gas-phase reaction TiH4 → TiH3 + H
functional: PBE0-D3(BJ)
d(Ti-H) to the leaving ligand in the reactant: 1.694 angstrom
summed Wiberg-Mayer bond order to the departing ligand: 0.91
relaxed force constant of the bond that breaks: 179 N/m
total Bader charge of the departing ligand in the reactant complex: -0.48 e
bond snapping energy (electronic, unrelaxed fragments): 240 kJ/mol